Calculations on the reaction Ru(dmpd)2* → Ru(CH3C(CH)CHC(CH2)CH3)(dmpd)* + H* on Ru(0001) precovered with 10.1 H per nm² (1.59 nm² cell, dmpd: 2,4-dimethylpentadienyl) with harmonic transition-state theory on optB88-vdW//rev-vdW-DF2 (remark: the same calculation in rev-vdW-DF2 missed its lab check on clean surfaces' barriers; the search may have missed a lower arrangement of the layer; may be too fast, as any rise to the separated fragments isn't counted) yield a log10 of the forward rate coefficient in s⁻¹ at 200 °C of 10.6, a log10 of the forward rate coefficient in s⁻¹ at 300 °C of 11.1 and a log10 of the forward rate coefficient in s⁻¹ at 400 °C of 11.4.

With harmonic transition-state theory on RPBE//rev-vdW-DF2, we obtain for the reaction MoCp(CO)2(NO)* → Mo(cyclo[CCHCHCHCH])(CO)2(NO)* + H* on Mo(110) precovered with 4.6 NH per nm² (simulation cell of 1.75 nm² in the surface plane) (remark: an adsorbed state may be short-lived; the barrier may be far too high, as the path may not begin at the reactant's lowest pose; may be too fast, as any rise to the separated fragments isn't counted) a log10 of the forward rate coefficient in s⁻¹ at 200 °C of 2.4, a log10 of the forward rate coefficient in s⁻¹ at 300 °C of 4.3 and a log10 of the forward rate coefficient in s⁻¹ at 400 °C of 5.7.

With harmonic transition-state theory on optB88-vdW//rev-vdW-DF2, we obtain for the reaction Ni(iPr-amd)2* → Ni(iPr-amd)* + iPr-amd* on Ni/Si-terminated NiSi(111) precovered with 2.6 Si per nm² (1.54 nm² cell, iPr-amd: N,N'-diisopropylacetamidinate) (remark: the same calculation in rev-vdW-DF2 missed its lab check on clean surfaces' barriers; the surface itself rearranges; the layer rearranges into a higher form than its reference, and a lower one may exist; the path may rise further; only an estimate, as no saddle converged; may be too fast, as any rise to the separated fragments isn't counted) a log10 of the forward rate coefficient in s⁻¹ at 200 °C of -2.7, a log10 of the forward rate coefficient in s⁻¹ at 300 °C of 0.1 and a log10 of the forward rate coefficient in s⁻¹ at 400 °C of 2.1.

With harmonic transition-state theory on optB88-vdW//rev-vdW-DF2, we obtain for CH$_3$CH$_2$OH* decomposition to CH$_3$CHOH* and H* on the (111) face of iridium carrying 3.1 acetylacetonate groups per square nanometer (1.61 nm² cell, acac: acetylacetonate) (remark: the same calculation in rev-vdW-DF2 missed its lab check on clean surfaces' barriers; the layer has a lower arrangement that the search missed; the search may have missed a lower arrangement of the layer) a log10 of the forward rate coefficient in s⁻¹ at 200 °C of 3.9, a log10 of the forward rate coefficient in s⁻¹ at 300 °C of 5.5, a log10 of the forward rate coefficient in s⁻¹ at 400 °C of 6.7 and a log10 of the unblocked reaction probability per gas-surface encounter at 300 °C (no blocking by the layer) of -8.9.

Calculations on the reaction SiH3CH3* → SiH2CH3* + H* on Si-terminated Mo3Si(110) precovered with 17.7 F per nm² (1.35 nm² cell) with harmonic transition-state theory on rev-vdW-DF2 (remark: this method missed its lab check on clean surfaces' barriers; the surface itself rearranges; the layer rearranges into a higher form than its reference, and a lower one may exist) yield a log10 of the forward rate coefficient in s⁻¹ at 200 °C of -17.8, a log10 of the forward rate coefficient in s⁻¹ at 300 °C of -12.8, a log10 of the forward rate coefficient in s⁻¹ at 400 °C of -9.2 and a log10 of the unblocked reaction probability per gas-surface encounter at 300 °C (no blocking by the layer) of -25.6.

With harmonic transition-state theory on rev-vdW-DF2, we obtain for the reaction (CH3)2NNH2* → N(CH3)2* + NH2* on Rh(111) precovered with 2.5 Me-amd per nm² (1.57 nm² cell, Me-amd: N,N'-dimethylacetamidinate) (remark: this method missed its lab check on clean surfaces' barriers; may be too fast, as any rise to the separated fragments isn't counted) a log10 of the forward rate coefficient in s⁻¹ at 200 °C of 10.1, a log10 of the forward rate coefficient in s⁻¹ at 300 °C of 10.7 and a log10 of the forward rate coefficient in s⁻¹ at 400 °C of 11.1.

With harmonic transition-state theory on RPBE//rev-vdW-DF2, we obtain for CH$_3$NH$_2$(a) → CH$_3$(a) + NH$_2$(a) at the Al-terminated Ni$_2$Al$_3$(10$\bar{1}$1) surface a log10 of the forward rate coefficient in s⁻¹ at 200 °C of -1.5, a log10 of the forward rate coefficient in s⁻¹ at 300 °C of 1.3, a log10 of the forward rate coefficient in s⁻¹ at 400 °C of 3.3, a log10 of the reverse rate coefficient in s⁻¹ per surface site at 300 °C, for unit coverages of the reacting species of -13.5 and a base-10 logarithm of the reactive sticking coefficient at 300 °C of -8.8.

With harmonic transition-state theory on optB88-vdW//rev-vdW-DF2, we obtain for SiH$_3$CH$_3$(ads) → CH$_3$(ads) + SiH$_3$(ads) on Si-terminated WSi$_2$(112) (tetragonal phase) precovered with 4.0×10¹⁴ N(CH$_3$)$_2$ per cm² (simulation cell of 1.24 nm² in the surface plane) (remark: the same calculation in rev-vdW-DF2 missed its lab check on clean surfaces' barriers; the barrier may be too low, as DFT didn't follow the whole path) a log10 of the forward rate coefficient in s⁻¹ at 200 °C of -5.9, a log10 of the forward rate coefficient in s⁻¹ at 300 °C of -2.6, a log10 of the forward rate coefficient in s⁻¹ at 400 °C of -0.3, a log10 of the reverse rate coefficient in s⁻¹ per surface site at 300 °C, for unit coverages of the reacting species of -4.8 and a log10 of the unblocked reaction probability per gas-surface encounter at 300 °C (no blocking by the layer) of -14.5.

Calculations on the reaction CH2CCHN* → CH2CCN* + H* on Al/Cu-terminated θ-CuAl2(101) with harmonic transition-state theory on RPBE//rev-vdW-DF2 (remark: the surface itself rearranges) yield a log10 of the forward rate coefficient in s⁻¹ at 200 °C of 0.4, a log10 of the forward rate coefficient in s⁻¹ at 300 °C of 2.6, a log10 of the forward rate coefficient in s⁻¹ at 400 °C of 4.3 and a log10 of the reverse rate coefficient in s⁻¹ per surface site at 300 °C, for unit coverages of the reacting species of 4.2.

With harmonic transition-state theory on rev-vdW-DF2, we obtain for the reaction MoO(OH)Cl2* → MoOCl2* + OH* on Mo/Si-terminated tetragonal MoSi2(110) (remark: this method missed its lab check on barriers) a log10 of the forward rate coefficient in s⁻¹ at 200 °C of 4.7, a log10 of the forward rate coefficient in s⁻¹ at 300 °C of 6.0, a log10 of the forward rate coefficient in s⁻¹ at 400 °C of 6.9 and a log10 of the reverse rate coefficient in s⁻¹ per surface site at 300 °C, for unit coverages of the reacting species of 7.3.

Calculations on *NiCl$_2$ → *NiCl + *Cl on NiAl(100) (Al-terminated) with harmonic transition-state theory on r2SCAN+rVV10//rev-vdW-DF2 (remark: the same calculation in rev-vdW-DF2 missed its lab check on barriers; it probably has a faster way to split) yield a log10 of the forward rate coefficient in s⁻¹ at 200 °C of 10.3, a log10 of the forward rate coefficient in s⁻¹ at 300 °C of 10.8, a log10 of the forward rate coefficient in s⁻¹ at 400 °C of 11.0, a log10 of the reverse rate coefficient in s⁻¹ per surface site at 300 °C, for unit coverages of the reacting species of 9.9 and a base-10 logarithm of the reactive sticking coefficient at 300 °C of 0.0.

Calculations on adsorbed SiCl$_2$OCH(CH$_3$)$_2$ splitting into adsorbed CH$_3$CH(CH$_3$)O and SiCl$_2$ on the C54-TiSi$_2$(131) slab (Si/Ti-terminated, axes a < b < c) with harmonic transition-state theory on r2SCAN+rVV10//rev-vdW-DF2 (remark: the same calculation in rev-vdW-DF2 missed its lab check on barriers; the saddle has no imaginary mode on a rigid slab; the barrier may be too low, as DFT didn't follow the whole path) yield a log10 of the forward rate coefficient in s⁻¹ at 200 °C of 6.0, a log10 of the forward rate coefficient in s⁻¹ at 300 °C of 7.3, a log10 of the forward rate coefficient in s⁻¹ at 400 °C of 8.1 and a log10 of the reverse rate coefficient in s⁻¹ per surface site at 300 °C, for unit coverages of the reacting species of 0.3.